First-principles data

rev-vdW-DF2 run on reaction Ni(Me-amd)* → Ni* + Me-amd* on Al/Ni-terminated NiAl(110), Me-amd: N,N'-dimethylacetamidinate (remark: this method puts whole depositions too far uphill) finished: reaction energy relative to isolated adsorbed species, without coadsorbate interactions = 0.23 eV
HSE06 on r2SCAN+rVV10 geometries run on a proton bound to O at the 180° domain wall on (11-20) in wurtzite ZnO, the armchair inversion boundary, charge +1, one defect per 116 Å² of wall (remark: not checked against measurements; the defect partly reverses its neighbours; uncorrected for its images' field, which can attract the wall) finished: binding energy of the defect to the domain wall, positive for attraction = 0.286 eV, magnitude of ΔE between the domains on either side of the wall = 0.000 eV
RPBE//rev-vdW-DF2 run on cyclo[CH(SiCl2)CHCHCHCH]* on Si-terminated PtSi(011) (lattice axes b < a < c) (remark: the same calculation in rev-vdW-DF2 missed its lab check) finished: formation energy referenced to gas-phase HCl, SiH4, CH4 and H2 = 4.39 eV
rev-vdW-DF2//r2SCAN+rVV10 run on pristine rutile SnO2(110) after substitution of 2 Cl for each of 7.0 O/nm², reaction O(surface) + 2 HCl(g) → 2 Cl(surface) + H2O(g), 1.29 nm² surface cell (remark: not checked against measurements; a rebuilt layer, which a real surface needn't reach; sensitive to the slab's thickness) finished: mean energy change of the reaction on going from zero to this coverage = -0.83 eV, mean ΔE_rxn from 4.7 nm⁻² up to this coverage = 0.50 eV
r2SCAN+rVV10 run on clean Si-Co-Si trilayer-terminated CoSi2(111), F atom (bonded to C; F-C 1.37 Å; one of 4 alike) of intact adsorbed hexafluorobutadiene, surface coverage 0.91 nm⁻² (remark: at best metastable, as a reacted form is lower) finished: vertical distance above the highest heavy atom of the adsorbate-free surface = 2.5 Å
HSE06 ΔSCF on r2SCAN geometries run on gallium nitride, (P_{N}–V_{N}) defect complex, charge +3, atom: P with 4 Ga at 2.17 to 2.25 Å, part of the defect (remark: such values missed their lab check, which had only other elements) finished: P 2p binding energy minus that of phosphorus substituting for gallium in charge state +2 = -4.77 eV
r2SCAN+rVV10 run on amorphous Si3N4 with 4.3 F and 4.3 NH per nm², etch step (*N)3SiF + CHF3(g) → (*N)2SiF2 + *N(CHF2) (CHF3 breaking the Si-N back bond), at the Si that starts bonded to F at 1.58, N at 1.73, N at 1.77 and N at 1.80 Å, whose 1.73 Å bond breaks, 1.16 nm² cell (remark: one patch of a glass that a learned potential made; one site of one small amorphous model; the surface is metastable, as it has a lower form) finished: calculated HOMO–LUMO gap of the thin slab before the step, including surface states = 4.04 eV, calculated band gap of the thin slab at the transition state, including surface states = 0.76 eV
HSE06 on r2SCAN+rVV10 geometries run on a free-standing (001) film of 6 cation layers cut from polar orthorhombic (Pca21) Hf0.5Zr0.5O2, polar axis c, Hf and Zr in alternate planes, with 1 × (O replaced by N on the positive face and O replaced by F on the negative face) per 26 Å² cell (remark: this method missed its lab check; the k-mesh can miss a band edge) finished: IP (bulk VBM, P⁺ surface) = 8.91 eV, IP (bulk VBM, P⁻ surface) = 8.35 eV